First-principles data

With r2SCAN+rVV10 with HSE06 band edges, we obtain for monolayer WS2 on NiTe2 (remark: this method failed a lab check: a barrier's change between two contacts, against spectra) an electron barrier of 0.842 eV and a hole barrier of 1.22 eV.

Calculations on Ba4N2Br (R-3m) with r2SCAN+rVV10 yield a density of 4.96 g/cm³, an energy above competing phases of 3 meV/atom, a cohesive energy of 3.98 eV/atom and a states at Fermi level of 0.29 per eV per atom.